DFT results

With DFT-r2SCAN, we obtain for Pb2SrCaTe4 in P2/m an average nearest-neighbor distance around Pb (CN = 6) of 3.287 Å.

Calculations on SrPb2Zr3F18 in Immm with DFT-r2SCAN yield an average nearest-neighbor distance around Pb (CN = 6) of 2.450 Å.